DFT results

aqueous acid hydrolysis with H<sub>3</sub>O⁺ of the Ti–O bond of Ti(OH)<sub>3</sub>–OSi(OH)<sub>3</sub> (cluster model of Ti silicate), 3 further explicit waters, etchant at 1 mol/L, hydrolysis / ωB97M-V/C-PCM//B3LYP-D4 (remark: this method missed its lab check; the metal has fewer neighbors than in many solids, so may react far more easily than its film; the metal may hold too few waters; ωB97M-V's barriers on metals are below measured ones; forms with a further bridge, which can be much lower, were left out) / Gibbs free energy barrier at 25 °C (largest rise from the reactants or any preceding minimum): 44.5 kJ/mol / log10 of the Eyring rate constant per bond (s⁻¹) at 25 °C and 1 M etchant: 5.0
C on an inner site of N in free-standing monolayer WSi2N4 / r2SCAN+rVV10 / stable charge state at midgap Fermi level: -1 e
Al<sub>2</sub>O<sub>3</sub> layer on the (0001) surface of Al<sub>0.25</sub>Ga<sub>0.75</sub>N, Al atom (bonded to 3 N at 1.87 to 1.93 Å; 1.9 Å from the defect's centre; 3.5 Å into the Al0.25Ga0.75N from the interface at the Ga face (0001) of Al0.25Ga0.75N) at an N vacancy (charge 0; spin moment 1 μB; 4.0 Å into the Al0.25Ga0.75N from the interface at the Ga face (0001) of Al0.25Ga0.75N) in a stack / PBEsol ΔSCF on HSE06 geometries (remark: atoms' shifts narrowly missed their lab check; one small model of the interface; the glass has partly ordered; the frozen core made Al's shifts 12% off in test molecules) / Al 2p ΔBE (initial-state part, ref. mean BE inside Al<sub>0.25</sub>Ga<sub>0.75</sub>N without the defect): 0.71 eV
rutile O<sub>2</sub>Sn [P4<sub>2</sub>/mnm], Zn incorporated on the Sn sublattice, charge 0, spin 1, about C2v symmetry / r2SCAN on HSE06 geometries (remark: a lower, rearranged state exists) / total oxygen spin population: 2.05 electrons / total tin spin population: -0.04 electrons / total zinc spin population: -0.01 electrons
HfO<sub>2</sub>:Sc (Pca2₁, 6.25% cation-site substitution, 1.56% of O sites vacant for charge balance), (001) film at +1% biaxial strain, one quasi-random Hf30Sc2O63 cell, uniform polarization reversal through the tetragonal structure / r2SCAN+rVV10 (remark: not checked against measurements; the tetragonal structure is distorted) / ferroelectric switching barrier: 67.3 meV per formula unit / relative energy of the reversed state (initial state = 0, dopants not redistributed): 5.8 meV per formula unit / spontaneous polarization P<sub>s</sub> (half the switched charge along c): 47.1 μC cm⁻²
adlayer of CuCp on Al/Cu-terminated θ-CuAl2(101), 1.88 nm² cell / rev-vdW-DF2 (remark: not checked against measurements; at best metastable in rev-vdW-DF2) / mean formation energy per adsorbate at 1.6 per nm², against Cu(s), CH<sub>4</sub>(g) and H<sub>2</sub>(g): 5.23 eV / mean formation energy per adsorbate at 2.1 per nm², against Cu(s), CH<sub>4</sub>(g) and H<sub>2</sub>(g): 5.27 eV / mean formation energy per adsorbate at 3.7 per nm², against Cu(s), CH<sub>4</sub>(g) and H<sub>2</sub>(g): 5.49 eV
amorphous oxide with a metal composition of In:Ga:Zn = 2:3:1, O atom (bonded to 2 Ga; to 1 In and 2 Ga without the defect; 2.96 Å from the defect) at interstitial H (charge -1; as a hydroxyl; nearest metals Ga at 2.5 Å, In at 2.7 Å, Ga at 2.9 Å, In at 2.9 Å and Ga at 3.1 Å) / HSE06 on r2SCAN geometries (remark: such values missed their lab check; a learned potential made the glass; metals trap two of the electrons, and in HSE06 such forms are almost never as stable as charge +1) / nuclear quadrupole coupling constant C_Q of ¹⁷O: 4.72 MHz
interstitial oxygen close to the interface between Al<sub>2</sub>SiO<sub>5</sub> and GaN(0001), 1.3 Å into the GaN from interface 2, the N face, (000-1), of GaN against Al2SiO5, bonded to 4 Ga at charge +2, bonded to 3 Ga at charge -2 / TASK (remark: one site in one model; includes a wider rearrangement of the stack; the same calculation in HSE06 missed its lab check) / Hubbard U of the defect level, U_eff, with q = 0 as the middle charge state: 1.72 eV / Hubbard U of the defect level, U_eff, with q = -1 as the middle charge state: -0.43 eV
adsorbed tin cluster of 2 atoms on clean TiC(100), lowest form found, unreacted with the surface / RPBE (remark: the same calculation in r2SCAN+rVV10 missed its lab check) / average adatom–adatom binding energy per atom of the cluster, isolated-adatom reference (positive = attractive): 0.59 eV / detachment energy of one atom to an isolated adatom: 1.19 eV / average binding energy per atom of the supported cluster, free-atom reference (positive = bound): 2.75 eV
bare GeO<sub>2</sub>(110) in the rutile structure, ordered monolayer of the carboxylic acid C11H5F17O2 (R-COOH → RCOO* + H*, R = 1H,1H,2H,2H-perfluorodecyl, H* on a surface anion), 2.8 molecules per nm², 1 per cell / rev-vdW-DF2 (remark: this kind of calculation missed its lab check; sensitive to the slab's thickness; such changes were mostly too negative) / change in work function after coating, taken as the vacuum-level step with band bending neglected: -1.19 eV
interstitial O near the interface of SiO2 on the polar faces of GaN, 5.1 Å into the GaN from interface 2, the N face, (000-1), of GaN against SiO2, bonded to 4 Ga at charge +2, bonded to 3 Ga at charge -2 / HSE (remark: one site in one model; the defect moves or rebonds away from this site; this method missed its lab check) / isotropic hyperfine coupling constant A<sub>iso</sub> of the 14N nucleus with the most spin density, charge state +1: 17.4 MHz
MgO [Fm-3m], Pt interstitial, in the lowest form on its migration path / r²SCAN (remark: not checked against measurements) / lowest principal value of the force dipole tensor at defect charge q = +2, Fermi level at the top of the valence band (positive when it dilates the crystal): 15.8 eV / elastic dipole tensor, middle principal component, q = +2, E<sub>F</sub> at VBM, positive if the defect expands the lattice: 44.1 eV / highest elastic dipole principal value for the defect with charge +2, Fermi level at the top of the valence band (expansion positive): 49.8 eV
hydroxylated α-Al<sub>2</sub>O<sub>3</sub>(0001) surface with 15.3 bridging OH groups per nm², band of the skeletal bend at C bonded to three C and Ru (the lower in wavenumber of 2 such; one mode per cell) at the reacting site after the step Ru(dmbd)(CO)3 → Ru(dmbd)(CO)2* + CO (dmbd = 2,3-dimethylbutadiene), 1.4 nm² cell / rev-vdW-DF2 (remark: not checked against measurements; the product may have lower forms) / IR band intensity per simulation cell (electric field along the surface normal): 6.1 km/mol
substitutional Bi on the W site in amorphous Ni<sub>55</sub>W<sub>45</sub>, mean over sites / r²SCAN (remark: not checked against measurements; a learned potential made the glass; only 1 site gave a value; sites were chosen for an easy hop of the host's atom) / dopant–vacancy pair binding energy, adjacent W vacancy, positive if attractive: 1.17 eV
substitutional Zn on the Zr site in amorphous Ni<sub>50</sub>Zr<sub>50</sub>, mean over sites / RPBE on r2SCAN geometries (remark: not checked against measurements; a learned potential made the glass; only 2 sites gave a value) / substitution energy relative to bulk Zn and bulk Zr: 0.02 eV
NiSi<sub>2</sub> [Fm-3m], Ta incorporated on the Si sublattice, rich limits set by the pure elements or spontaneous vacancies, ignoring other compounds / r²SCAN (remark: not checked against measurements) / dissolution energy of Ta from bulk Ta (Ni-rich): 0.64 eV / dissolution energy of Ta from bulk Ta (Si-rich): 0.81 eV